Simulation summary

Crystal, Symmetry, Case, Method, Remark, Specific surface energy [J/m²]
MgSc3Fe2, "P4/mmm, tetragonal", "(110) facet, t_film = 11.0 Å", r²SCAN, "doubtful: a missing or small moment may come from starting with too little spin, or none", 0.99